Calculated properties

Crystal; Space group; Method; Result
orthorhombic K3Ga2Sb2; #71; r2SCAN+rVV10; "NN Ga–Ga separation 2.38 Å; Ga–Sb nearest-neighbor distance 2.63 Å; K–Sb nearest-neighbor distance 3.61 Å; K–Ga nearest-neighbor distance 3.66 Å"
orthorhombic La7Pt2In2; #44; r²SCAN; "La–Pt nearest-neighbor distance 2.99 Å; La–In nearest-neighbor distance 3.34 Å"
orthorhombic Y3Co3In; #63; r²SCAN; "NN Co–Co separation 2.23 Å; Co–In nearest-neighbor distance 2.73 Å; Y–Co nearest-neighbor distance 2.93 Å"
GaS; P-6m2; r2SCAN+rVV10; Ga–S nearest-neighbor distance 2.33 Å
tetragonal Hf4CuZn3; #123; r²SCAN; "Hf–Cu nearest-neighbor distance 2.80 Å; Hf–Zn nearest-neighbor distance 2.84 Å"
tetragonal TiPd5Si; #123; r²SCAN; "Pd–Si nearest-neighbor distance 2.44 Å; NN Pd–Pd separation 2.76 Å; Ti–Pd nearest-neighbor distance 2.76 Å"
orthorhombic Rb2N3; #43; r2SCAN+rVV10; "NN N–N separation 1.18 Å; Rb–N nearest-neighbor distance 2.96 Å"
rhombohedral La2Au6Al3; #167; r²SCAN; "Au–Al nearest-neighbor distance 2.58 Å; La–Au nearest-neighbor distance 3.25 Å"
rock-salt neodymium monoselenide; #225; r2SCAN+rVV10; Nd–Se nearest-neighbor distance 2.97 Å
Ba2AuO4; I4/mmm; r²SCAN; "Au–O nearest-neighbor distance 2.04 Å; Ba–O nearest-neighbor distance 2.61 Å"
tetragonal YSc4Ag5; #123; r²SCAN; "Sc–Ag nearest-neighbor distance 2.92 Å; Y–Ag nearest-neighbor distance 3.15 Å"
CaNi6Sb4; P-6m2; r²SCAN; "Ni–Sb nearest-neighbor distance 2.48 Å; Ca–Sb nearest-neighbor distance 3.07 Å"
monoclinic NH4NbO(C2O4)2·4H2O; #11; r2SCAN+rVV10; "H–O nearest-neighbor distance 0.97 Å; N–H nearest-neighbor distance 1.02 Å; C–O nearest-neighbor distance 1.22 Å; Nb–O nearest-neighbor distance 1.71 Å"
tetragonal AgIn4; #87; r²SCAN; "NN In–In separation 3.15 Å; Ag–In nearest-neighbor distance 3.21 Å"
tetragonal Zr5Zn2Bi; #140; r²SCAN; "NN Zn–Zn separation 2.68 Å; Zr–Zn nearest-neighbor distance 2.84 Å; Zr–Bi nearest-neighbor distance 3.05 Å"
hexagonal BaSr9Ca4; #194; r²SCAN; "Ba–Sr nearest-neighbor distance 3.76 Å; NN Ca–Ca separation 3.78 Å; Sr–Ca nearest-neighbor distance 4.05 Å"
monoclinic Ti4OS8Cl6; #15; r2SCAN+rVV10; "Ti–O nearest-neighbor distance 2.01 Å; NN S–S separation 2.04 Å; Ti–Cl nearest-neighbor distance 2.21 Å"
tetragonal ScCuAu4; #123; r²SCAN; "NN Au–Au separation 2.71 Å; Cu–Au nearest-neighbor distance 2.78 Å; Sc–Au nearest-neighbor distance 2.86 Å"
orthorhombic Mg3CrN3; #63; r²SCAN; "Cr–N nearest-neighbor distance 1.74 Å; Mg–N nearest-neighbor distance 2.14 Å"
Rb4TlBr5; I4/m; r2SCAN+rVV10; "Tl–Br nearest-neighbor distance 3.34 Å; Rb–Br nearest-neighbor distance 3.38 Å"
Mn(BF4)2; C2/m; r2SCAN+U+rVV10; "B–F nearest-neighbor distance 1.36 Å; Mn–F nearest-neighbor distance 2.11 Å"
tetragonal CaEu2AsBr3; #123; r2SCAN+rVV10; "Ca–As nearest-neighbor distance 3.00 Å; Eu–Br nearest-neighbor distance 3.00 Å"
rhombohedral Ti8C4O3N; #166; r²SCAN; "Ti–C nearest-neighbor distance 2.09 Å; Ti–N nearest-neighbor distance 2.16 Å; Ti–O nearest-neighbor distance 2.21 Å"
monoclinic NiMnTe2; #14; r2SCAN+rVV10; "Ni–Te nearest-neighbor distance 2.50 Å; Ni–Mn nearest-neighbor distance 2.64 Å"
trigonal KNaRhCl6; #149; r2SCAN+rVV10; "Rh–Cl nearest-neighbor distance 2.32 Å; Na–Cl nearest-neighbor distance 2.74 Å; K–Cl nearest-neighbor distance 3.06 Å"
rhombohedral YAu2Zn2Ga2; #166; r²SCAN; "Au–Ga nearest-neighbor distance 2.54 Å; Zn–Ga nearest-neighbor distance 2.73 Å; Y–Ga nearest-neighbor distance 3.07 Å"
hexagonal Zr2TaAlB8; #191; r²SCAN; "NN B–B separation 1.79 Å; Al–B nearest-neighbor distance 2.40 Å; Ta–B nearest-neighbor distance 2.43 Å; Zr–B nearest-neighbor distance 2.51 Å"
rhombohedral Sc2RhZn3; #166; r²SCAN; "NN Zn–Zn separation 2.55 Å; Rh–Zn nearest-neighbor distance 2.62 Å; Sc–Rh nearest-neighbor distance 2.99 Å"
cubic Sr2FeSbO6; #225; r2SCAN+U; "Sb–O nearest-neighbor distance 1.97 Å; Fe–O nearest-neighbor distance 2.00 Å; Sr–O nearest-neighbor distance 2.81 Å"
WRh2Pd; Pmmn; r²SCAN; "Rh–Pd nearest-neighbor distance 2.68 Å; W–Rh nearest-neighbor distance 2.68 Å"
orthorhombic Rb2TeS2; #36; r2SCAN+rVV10; "Te–S nearest-neighbor distance 2.43 Å; Rb–S nearest-neighbor distance 3.37 Å"
orthorhombic Cd(NO3)2·4H2O; #43; r2SCAN+rVV10; "H–O nearest-neighbor distance 0.97 Å; N–O nearest-neighbor distance 1.23 Å; Cd–O nearest-neighbor distance 2.27 Å"